Computed values

Task: estimate the r2SCAN0+SOC result for HfTiN2Br2 (P2/m) (remark: doubtful: it includes the strain energy of another functional's geometry).
Answer: energy of mixing ΔE$_{mix}$ (reference states: TiNBr and HfNBr, both in space group R$\bar{3}$m) 15.62 meV atom⁻¹

Task: estimate the WC result for cubic Al1 Cu2 Rh1 (F$\bar{4}$3m).
Answer: DOS near E$_{F}$ (about ±0.2 eV) 0.425 states/eV per atom and avg. Fermi velocity v$_{F}$ 6.669 10⁵ m/s

Q: What does DFT (PBEsol) give for orthorhombic Br1 Cs2 I3 Sn1 (Immm)?
A: The hole effective mass (harmonic mean over directions) is 0.114 m_0, the G$_{Hill}$ is 5.24 GPa, the Young's modulus (Voigt–Reuss–Hill average) is 13.95 GPa, the Voigt-Reuss-Hill Poisson ratio ν$_{VRH}$ is 0.332 and the longitudinal sound velocity v$_{l}$ (polycrystalline) is 2.218 km/s.

Q: What does DFT (PBEsol) give for Hf3NbN4 (Pmm2)?
A: The DOS near E$_{F}$ (about ±0.2 eV) is 0.589 states/eV per atom, the G$_{Hill}$ is 164.3 GPa, the Young's modulus (Voigt–Reuss–Hill average) is 410.1 GPa, the Voigt-Reuss-Hill Poisson ratio ν$_{VRH}$ is 0.248, the longitudinal sound velocity v$_{l}$ (polycrystalline) is 6.282 km/s and the v$_{t}$ (polycrystal) is 3.636 km/s.

Q: What does optB88-vdW give for trigonal Cu3 In3 S5 Se1 (P31m)?
A: The DOS near E$_{F}$ (about ±0.4 eV) is 0.145 states/eV per atom.

Task: estimate the r2SCAN meta-GGA result for Pt2CuAl3 (P-3m1).
Answer: incompressibility 177 GPa

Task: estimate the DFT (PBEsol) result for tetragonal Ga2 Po1 S4 (I4/m).
Answer: volume per atom 23.5 Å3/atom

Q: What does DFT (PBEsol) give for monoclinic Ag1 Au3 Cu2 (C2/m)?
A: The mean nearest-neighbour (NN) distance of silver for a coordination number of 12 is 2.800 Å.